First-principles data

We ran r²SCAN on Ba1 Si2 Sr1 Zn2 (No. 164) (remark: metallic, and in good metals electrons carry most of the heat) and found that its bulk over shear modulus is 1.33, its longitudinal sound speed is 4.79 km/s, its transverse sound speed is 2.94 km/s, its mean sound speed is 3.24 km/s, its Debye temperature is 328 K and its minimum lattice thermal conductivity is 0.69 W/(m K). When La8ZnSi2 (C2/m) is calculated with r²SCAN (remark: metallic, and in good metals electrons carry most of the heat), the bulk over shear modulus is 3.31, the longitudinal sound speed is 2.86 km/s, the transverse sound speed is 1.33 km/s, the mean sound speed is 1.49 km/s, the Debye temperature is 143 K and the minimum lattice thermal conductivity is 0.32 W/(m K).